rhombohedral CO<sub>2</sub> (space group R-3c, #167) by HSE06+D3(BJ) → computed bandgap energy 8.46 eV
Ru4IrRhSi2 (space group #115), on the lattice of Fe4IrRhSi2 by GGA-PBEsol → average nearest-neighbour interatomic distance 2.478 Å, average Ru-site bond length (8 nearest neighbors) 2.485 Å
monoclinic ZrCu<sub>2</sub>Tl<sub>2</sub>Se<sub>4</sub> (space group C2/m, #12), biaxial ε<sub>∥</sub> = -0.5%, (001) plane by r²SCAN → cell volume per atom 23.5 Å3/atom
C12H16Cl2AuN4O2 (space group P-1), +0.8% biaxial strain in the (001) plane by r²SCAN+D3(BJ) → cell volume per atom 10.1 Å3/atom
monoclinic ZnSnPb<sub>2</sub>S<sub>4</sub> (space group Pm, #6), under an applied pressure of 2 GPa by LDA → reciprocal of the direction-averaged inverse hole effective mass 0.507 mₑ
V2CrTi (space group P4/mmm) by HISS → cell volume per atom 13.2 Å3/atom
Rb4TeSSe4 (space group #8) by HSE06 → computed lowest direct bandgap 1.820 eV
hexagonal NiTiGe (space group P-62m, #189), +1.6% biaxial (10-10) strain at constant perpendicular cell length by r²SCAN → average nearest-neighbour interatomic distance 2.480 Å, shortest Ni–X distance (X in the first shell) 2.386 Å, maximum distance from Ni to its first-shell neighbors 3.005 Å
cubic MnCsO<sub>2</sub> (space group Fd-3m, #227) by GGA-PBEsol → density of states within about 0.2 eV of the Fermi energy 0.300 states/eV per atom, spin polarisation in the vicinity of the Fermi level 87.97 %, single-crystal elastic constant C11 77.79 GPa, single-crystal elastic constant C12 81.01 GPa, single-crystal elastic constant C44 26.73 GPa, largest local magnetic moment (spin contribution) 3.202 Bohr magnetons
tetragonal Sn<sub>2</sub>HgLu (space group P4/nmm, #129) by GGA-PBEsol → single-crystal elastic constant C33 102.9 GPa, single-crystal elastic constant C44 30.29 GPa, Poisson's ratio from the Hill-averaged bulk and shear moduli 0.322, polycrystalline longitudinal sound velocity 3.143 km s⁻¹, polycrystalline transverse sound velocity 1.612 km s⁻¹, Debye temperature Θ<sub>D</sub> from the average sound velocity 188.2 K
trigonal Ta<sub>2</sub>Mg<sub>4</sub>O<sub>9</sub> (space group P3c1, #158) by GGA-PBEsol → density 6.194 g/cm^3, average nearest-neighbour interatomic distance 1.979 Å, cell length a 5.173 Å, c-axis lattice parameter 13.95 Å
trigonal ZnHgCd<sub>4</sub>Te<sub>6</sub> (space group P3m1, #156) by AM05 → computed lowest direct bandgap 0.345 eV
trigonal GaB<sub>3</sub>N<sub>3</sub>As (space group P3m1, #156) by vdW-DF-cx → density of states within about 0.2 eV of the Fermi energy 0.092 states/eV per atom
monoclinic MoSeTe (space group Cm, #8) by LDA → computed bandgap energy 0.66 eV
rhombohedral VHf<sub>2</sub>S<sub>6</sub> (space group R-3, #148), under an applied pressure of 3 GPa by rMGGAC (remark: doubtful: the run may have ended in a false, metastable or unconverged electronic or spin state) → density of states within about 0.2 eV of the Fermi energy 0.439 states/eV per atom, spin polarisation in the vicinity of the Fermi level 92.38 %, largest local magnetic moment (spin contribution) 1.295 Bohr magnetons
monoclinic HgZn<sub>4</sub>S<sub>4</sub>Te (space group Cm, #8) by r²SCAN (remark: doubtful) → reciprocal of the direction-averaged inverse hole effective mass 0.463 mₑ
trigonal Mn<sub>2</sub>BaF<sub>6</sub> (space group P-31m, #162) by HSE06 → computed bandgap energy 4.63 eV
tetragonal Pt<sub>3</sub>Co<sub>3</sub>MoTi (space group P-4m2, #115) by GGA-PBEsol → density of states within about 0.2 eV of the Fermi energy 0.952 states/eV per atom, spin polarisation in the vicinity of the Fermi level -41.53 %, largest local magnetic moment (spin contribution) 1.363 Bohr magnetons
tetragonal ZnRu<sub>3</sub>Zr<sub>8</sub> (space group P4/mmm, #123) by r²SCAN (remark: without LO-TO splitting) → top zone-centre optical mode 244 1/cm
hexagonal ScNaTe<sub>2</sub> (space group P6<sub>3</sub>/mmc, #194) by PET-OMAD-S (machine-learned potential) → single-crystal elastic constant C44 11.40 GPa, Poisson's ratio from the Hill-averaged bulk and shear moduli 0.293, polycrystalline longitudinal sound velocity 3.481 km s⁻¹, polycrystalline transverse sound velocity 1.884 km s⁻¹, Debye temperature Θ<sub>D</sub> from the average sound velocity 205.1 K
cubic PbMgBa<sub>6</sub>O<sub>2</sub> (space group Fm-3m, #225), biaxial ε<sub>∥</sub> = +1%, (001) plane by r²SCAN+rVV10 → cell volume per atom 33.6 Å3/atom
L21 AlCo<sub>2</sub>Nb by LDA → magnetization M 0.38 μB per atom [measured: saturation moment per atom 0.338 μB (at 4.2 or 5 K)]
monoclinic Al<sub>5</sub>Cu<sub>4</sub>Ir (space group C2/m, #12) by MACE-MPA-0 (machine-learned potential) → G<sub>VRH</sub> 69.44 GPa, polycrystalline Young's modulus (Hill) 177.2 GPa, Poisson's ratio from the Hill-averaged bulk and shear moduli 0.276, polycrystalline longitudinal sound velocity 5.773 km s⁻¹, polycrystalline transverse sound velocity 3.211 km s⁻¹, Debye temperature Θ<sub>D</sub> from the average sound velocity 438.3 K
tetragonal AlCo<sub>2</sub>Ta<sub>2</sub> (space group P4/mbm, #127), biaxial ε<sub>∥</sub> = -1.5%, (001) plane by PET-OMat-S (machine-learned potential) → cell volume per atom 14.4 Å3/atom